Simulation summary

| Crystal | Space group | Case | Method | Result |
|---|---|---|---|---|
| zircon-type ScPO₄ | I4₁/amd | +1.5% uniaxial strain along [110] | DFT-PBEsol | strain energy E_s 0.657 meV atom⁻¹; uniaxial stress σ (positive in tension) 1.669 GPa |
| Ca3Zn4P4 | Immm | on the lattice of Ca3Zn4As4 | revPBE | density of states within about 0.4 eV of the Fermi energy 0.178 states/eV per atom |